isolated Mn⁰–Rb⁰ atom pair, lowest-energy state found, μ > 0 for Rb(δ+) polarity by scalar-relativistic r2SCAN → dipole moment at a separation of 3.25 Å 2.40 D, dipole moment at a separation of 3.5 Å 2.73 D
amorphous Si3N4 with NH2 and NH surface densities of 4.3 and 4.3 nm⁻², etch step (*N)SiF3 + H2O(g) → *NH + SiF3(OH)(g) (H2O breaking the last Si-N back bond; once the site has reacted with 2 HF; the site also has a dative bond to *NH2), reactant geometry at Si: r(Si–F) = 1.61, 1.61, 1.63 Å and r(Si–N) = 1.73, 2.15 Å, scissile bond 1.73 Å, A_cell = 1.16 nm² by r2SCAN+rVV10 (remark: one patch of a glass that a learned potential made; one site of one small amorphous model; the surface is metastable, as it has a lower form) → zero-point energy term ΔZPE in the reaction barrier from the adsorbed state -0.06 eV, zero-point vibrational energy (ZPVE) contribution to the transition state energy relative to isolated reactants 0.02 eV, change in zero-point energy upon adsorption, before reaction 0.08 eV
CH3-covered Si-terminated NiSi2(111), surface cell area 1.15 nm² by r2SCAN+rVV10//rev-vdW-DF2 (remark: not checked against measurements) → mean adsorption energy per adsorbate at 0.9 per nm² (negative values mean binding) -2.71 eV, mean adsorption energy per adsorbate at 3.5 per nm² (negative values mean binding) -2.61 eV, mean adsorption energy per adsorbate at 5.2 per nm² (negative values mean binding) -2.55 eV, mean adsorption energy per adsorbate at 7.8 per nm² (negative values mean binding) -2.51 eV
reaction Me-amd* + HI* → HMe-amd* + I* on Ir(111), HMe-amd: N,N'-dimethylacetamidine, Me-amd: N,N'-dimethylacetamidinate by optB88-vdW//rev-vdW-DF2 (remark: the same calculation in rev-vdW-DF2 missed its lab check) → activation energy relative to the separately adsorbed reactants 0.23 eV
SiH3* dissociation to SiH2* + H* at the (110) surface of tungsten by r2SCAN+rVV10//rev-vdW-DF2 (remark: the same calculation in rev-vdW-DF2 missed its lab check) → forward barrier Ea,fwd, referenced to the adsorbed reactant 0.05 eV
clean C54 TiSi2(001) surface, C atom (in C3H9Si; bonded to 3 H and Si; one of 2 alike) of reacted SiHMe3 (split into C3H9Si (on Si and Ti) and H (on Si and Ti)), adsorbed at an areal density of 0.64/nm² by r2SCAN on r2SCAN+rVV10 geometries (remark: the thin slab distorts; the surface is metastable, as it has a lower form; other products may be lower) → Bader atomic charge q(C) in the electronic ground state -0.76 e, C Bader charge (core-hole state, incl. hole charge) -1.42 e, gain in QTAIM electron population of the adsorbate due to the core hole (exaggerates the charge transfer) 0.62, CLS_max − CLS_min for C 1s over like atoms (initial state) 0.07 eV
monoclinic HfO2, interstitial Ti (Ti_i), charge +1, spin 1/2, about Ci symmetry, nucleus: Hf with 7 O at 2.03 to 2.25 Å, 4.95 Å from the atom with the most spin, mean of 2 alike by PBEsol on HSE06 geometries (remark: hardly checked against measurements for such a metal; the isotropic part lacks core polarization) → A_iso(¹⁷⁷Hf) 5.99 MHz, b(¹⁷⁷Hf) in A∥ = a + 2b 0.45 MHz
orthorhombic Y3Ge5, r²SCAN geometry, a < c < b setting by r2SCAN with spin–orbit coupling + Boltzmann transport with a constant mean free path (remark: the same calculation in r2SCAN missed its lab check; so anisotropic that a polycrystal's value can lie far from the mean) → apparent carrier concentration from the magnitude of the mean Hall coefficient at 295 K 1.16 ×10²² cm⁻³, Hall mobility μH at 295 K per nanometer of mean free path 1.70 cm2/V·s
the reaction SiH4* → SiH3* + H* on Si-terminated tetragonal MoSi2(112) by RPBE//rev-vdW-DF2 (remark: not checked against measurements) → reaction energy relative to isolated adsorbed species, without coadsorbate interactions -1.09 eV
methylated amorphous SiO2 (a model of SiOCH), with 2.8 Si-CH3 and 1.4 OH per nm², reaction O-H* + SiH4 → O-SiH3* + H2, 1.45 nm² cell, gas at 10 Pa by transition-state theory on r2SCAN+rVV10 (remark: this method missed its lab check on sticking probabilities; one patch of a glass that a learned potential made; the slab may have a lower form) → lg(r_net / s⁻¹) per site, competing pathways excluded, T = 150 °C -13.7, lg(r_net / s⁻¹) per site, competing pathways excluded, T = 250 °C -10.7, lg(r_net / s⁻¹) per site, competing pathways excluded, T = 350 °C -8.6, lg(r_net / s⁻¹) per site, competing pathways excluded, T = 450 °C -7.2
C_Si defect 2.5 Å beneath the Ni/Si-terminated (111) surface of NiSi, c > a > b cell setting by rev-vdW-DF2 (remark: this method missed its lab check on pure metals; metastable, as a structure with a displaced host atom lies lower) → ΔEf(C_Si) vs. CH4(g) − 2 H2(g) and solid Si 4.04 eV, seg. energy (ref. like site at depth 4.9 Å, negative favors this site) -0.17 eV
formation of CN* and adsorbed atomic carbon from CCN* on silicon-terminated PtSi(011) in the b < a < c cell setting by RPBE//rev-vdW-DF2 (remark: not checked against measurements) → reaction energy relative to isolated adsorbed species, without coadsorbate interactions 0.85 eV